Calculations on a substitutional iron impurity at the chromium site in CrPd9Ag2 [P4/mmm, tetragonal] (1 of 4 replaced) with MACE-MPA-0 (machine-learned potential) (remark: not the ground state) yield a substitution energy E_sub of -0.11 eV. With PBEsol, we obtain for a (10-11) slab of MgZr2 (approximately 14 Å thick, with Cd on the outermost Mg sites) a theoretical Eg of 0.00 eV. With CHGNet 0.3.0 (machine-learned potential), we obtain for Al5B20C2N23 [P1] (middle pair) a pair interaction energy E_int (negative values indicate attraction) of -0.370 eV. Calculations on a neutral missing selenium atom in a sheet of Nb2CSSe (supercell of 35 atoms) with MVS yield a N(E) within ~0.4 eV of EF of 0.288 states/eV per atom. With HISS, we obtain for CaAgF3(11-20) [R3c, rhombohedral] (film 11.9 angstroms in thickness) a theoretical smallest valence-to-conduction band gap at the same k-point of 5.077 eV. With PET-OMat-S (machine-learned potential), we obtain for Pb4S2SeTe(100) [C2/m, monoclinic] (film 7.0 angstroms in thickness) a γ_surf of 0.54 J m⁻². Calculations on a substitutional copper impurity at the cobalt site (next to 5 Co, 2 Nb and 6 Ti) in Ti5NbCo6 [C2/m, monoclinic] (1 of 12 replaced) with BEEF-vdW yield a N(E) within ~0.4 eV of EF of 0.964 states/eV per atom. With HSE06, we obtain for a neutral Sb vacancy in AuBi2Sb [R-3m] (28-atom cell) a N(E) within ~0.4 eV of EF of 0.413 states/eV per atom. Calculations on a neutral P-on-N antisite (site 2 of 2) in Ga2Al2N3P [Cmm2] (32-atom cell, from the pure elements) with LDA (remark: doubtful: it includes the strain energy of another functional's geometry) yield a formation energy E_f of 1.50 eV. Calculations on a neutral Sn vacancy (site 3 of 5) in Au2Cu4Sn5Bi [P3m1] (36-atom cell, from the pure elements) with SOGGA (remark: doubtful: it includes the strain energy of another functional's geometry) yield a formation energy E_f of 1.91 eV. With HSE03, we obtain for the (10-10) surface of LaScNi2Sn2 [P-3m1] (3.8 Å film) an E_vac − EF of 4.26 eV. Calculations on Sn2Ge2Se3Te [Pm, monoclinic] with HSE06 yield a theoretical largest Eg near the Fermi energy of 1.037 eV and a theoretical occupied-unoccupied gap of 1.037 eV.